Within revTPSS, Cr3V3Ge2 (R32, rhombohedral) is found to have a density of states within about 0.2 eV of the Fermi level of 0.492 states/eV per atom.
Within r2SCAN, CoIrRu (P3m1, trigonal) is found to have a density of states within about 0.2 eV of the Fermi level of 0.815 states/eV per atom, a spin polarisation near the Fermi level of -13.94 % and a largest spin moment on one atom of 2.033 μB.
MoTa2Ti (Fm-3m, cubic) was studied in HSE06, where its density of states within about 0.2 eV of the Fermi level equals 1.143 states/eV per atom and its mean Fermi velocity equals 5.681 10⁵ m/s.
Within r2SCAN+SOC, AlTi5ZrSb2 (Amm2, orthorhombic) is found to have a density of states within about 0.2 eV of the Fermi level of 0.437 states/eV per atom.
Pt7Fe2 (P-31m, trigonal) (+1.5% [0001] uniaxial strain, lateral dimensions fixed) was studied in PBEsol, where its density of states within about 0.2 eV of the Fermi level equals 0.944 states/eV per atom, its spin polarisation near the Fermi level equals -23.96 %, its largest spin moment on one atom equals 3.112 μB, its magnetocrystalline anisotropy (positive for an easy axis) equals -0.465 meV/atom, its magnetocrystalline anisotropy per volume (positive for an easy axis) equals -5.093 MJ/m³ and its orbital moment of the most magnetic element equals 0.080 μB.
Within rVV10, HfFe2Al (Fm-3m) is found to have a density of states within about 0.2 eV of the Fermi level of 1.084 states/eV per atom, a mean Fermi velocity of 1.962 10⁵ m/s, a spin polarisation near the Fermi level of -73.93 % and a largest spin moment on one atom of 0.520 μB.
Mg2ZrAu (I4/mmm) (on the lattice of Mg2ZrCu) was studied in PBEsol, where its density of states within about 0.2 eV of the Fermi level equals 0.637 states/eV per atom, its shear modulus (Hill average) equals 35.97 GPa, its Young's modulus (Hill average) equals 96.43 GPa, its elastic constant C11 equals 136.2 GPa, its elastic constant C12 equals 71.72 GPa and its elastic constant C13 equals 94.51 GPa.
PdO2F (C222_1, orthorhombic) (under biaxial strain of +1.5% in the (010) plane) was studied in r2SCAN, where its density of states within about 0.2 eV of the Fermi level equals 0.473 states/eV per atom, its energy relative to the unstrained cell equals 2.554 meV/atom and its mean in-plane stress, positive in tension equals 2.174 GPa.
AlNi2Mg2 (Immm, orthorhombic) (+4.5% shear, axes [001] and [100]) was studied in r2SCAN, where its density of states within about 0.2 eV of the Fermi level equals 0.419 states/eV per atom, its energy relative to the unstrained cell equals 4.735 meV/atom and its shear stress equals 2.218 GPa.
Within HSE06, LiPd2Sc (Fm-3m, cubic) (in the unit cell of ScPd2Pb) is found to have a density of states within about 0.2 eV of the Fermi level of 0.386 states/eV per atom and a mean Fermi velocity of 7.393 10⁵ m/s.
Al2Mo5W (P-4m2, tetragonal) was studied in PBEsol, where its density of states within about 0.2 eV of the Fermi level equals 0.439 states/eV per atom.
Ti2N2S (P-3m1, trigonal) was studied in TM, where its density of states within about 0.2 eV of the Fermi level equals 0.044 states/eV per atom.
Within HSE06, PtHg8 (I4/mmm) is found to have a density of states within about 0.2 eV of the Fermi level of 0.345 states/eV per atom.
FeNi3 (I4/mmm, tetragonal) (in the unit cell of Ni3Sn) was studied in r2SCAN, where its density of states within about 0.2 eV of the Fermi level equals 0.928 states/eV per atom, its mean Fermi velocity equals 2.727 10⁵ m/s, its spin polarisation near the Fermi level equals -67.92 % and its largest spin moment on one atom equals 3.309 μB. As measured, unstrained FeNi3 (Pm-3m) has an ordered moment of 3 μB (for Fe, ordered alloy, approximate value, neutron scattering).
Within PBEsol, IrMgIn3 (Pm-3m) (on the lattice of CoMgIn3) is found to have a density of states within about 0.2 eV of the Fermi level of 0.428 states/eV per atom.
Within OFR2, AlCo2Sc2 (Immm, orthorhombic) is found to have a density of states within about 0.2 eV of the Fermi level of 0.813 states/eV per atom.
Y2TaMoCSi2 (Cm) (on the lattice of Y2CrMoCSi2) was studied in HSE06, where its density of states within about 0.2 eV of the Fermi level equals 0.280 states/eV per atom.
Within PBEsol, Pt2RhMo5 (P3m1, trigonal) (in the unit cell of Ru5RhPt2) is found to have a density of states within about 0.2 eV of the Fermi level of 0.884 states/eV per atom.
Ni3YSi2 (P6/mmm, hexagonal) (in the unit cell of YRh3Si2) was studied in AM05, where its density of states within about 0.2 eV of the Fermi level equals 0.748 states/eV per atom and its largest spin moment on one atom equals 0.000 μB.
Within WC, Pd3Pt3Lu2 (Pmmm, orthorhombic) is found to have a density of states within about 0.2 eV of the Fermi level of 0.778 states/eV per atom.
Ni3Pd3Fe2 (Pm, monoclinic) (under biaxial strain of +1.5% in the (001) plane) was studied in LDA (VWN), where its density of states within about 0.2 eV of the Fermi level equals 1.111 states/eV per atom, its spin polarisation near the Fermi level equals -60.77 % and its largest spin moment on one atom equals 2.744 μB.
Within vdW-DF-cx+SOC, B2 PuTe is found to have a density of states within about 0.2 eV of the Fermi level of 2.102 states/eV per atom, a largest spin moment on one atom of 5.178 μB and a largest orbital moment on one atom, in size of 2.272 μB.
AgTa2O6 (P-1, triclinic) was studied in LDA+U (remark: doubtful: a missing or small moment may come from starting with too little spin, or none), where its density of states within about 0.2 eV of the Fermi level equals 0.292 states/eV per atom.
Within vdW-DF2, Ti2FeCo (P4/mmm) (on the lattice of Ti2FeIr) is found to have a density of states within about 0.2 eV of the Fermi level of 0.696 states/eV per atom, a mean Fermi velocity of 3.158 10⁵ m/s, a spin polarisation near the Fermi level of 54.75 % and a largest spin moment on one atom of 0.821 μB.